[r²SCAN+rVV10] amorphous Al2O3 with 7.2 F per nm², C atom (bonded to 3 H and N; one of 2 alike) of intact adsorbed HNMe2, coverage 0.90 per nm² (remark: one small patch, and a learned potential made the glass; the surface is metastable, as it has a lower form): bond length C-H = 1.09 Å, bond length C-N = 1.49 Å, height above the adsorbate-free surface's top heavy atom = 0.7 Å
[r²SCAN+rVV10] α-cristobalite SiO2(101) with 4.9 single silanols per nm², C atom (in C7H9Ru; bonded to 2 H and 2 C) of the adsorbed product of the step O-H* + Ru(EtCp)(dmpd) → O-Ru(EtCp)* + Hdmpd (dmpd = 2,4-dimethylpentadienyl), coverage 0.61 per nm² (remark: the product may have lower forms): bond length C-H = 1.10 Å, shortest bond length C-C = 1.49 Å, longest bond length C-C = 1.53 Å, height above the adsorbate-free surface's top heavy atom = 2.9 Å
[r²SCAN+rVV10] Ru(0001), with a full layer of H in fcc hollows, C atom (bonded to H, C and N; one of 2 alike) of intact adsorbed 1,3-dimethylimidazol-2-ylidene, coverage 0.99 per nm² (remark: at best metastable, as a reacted form is lower): bond length C-H = 1.07 Å, bond length C-C = 1.34 Å, bond length C-N = 1.38 Å, height above the adsorbate-free surface's top heavy atom = 4.9 Å
[r²SCAN+rVV10] surface-hydroxylated m-HfO2(-111) (2.3 OH_t and 2.3 OH_br per nm²), C atom (bonded to 3 H and C; one of 3 alike) of intact adsorbed AlEt3, coverage 0.76 per nm² (remark: a bond of the surface opens): bond length C-H = 1.09 Å, bond length C-C = 1.54 Å, height above the adsorbate-free surface's top heavy atom = 2.4 Å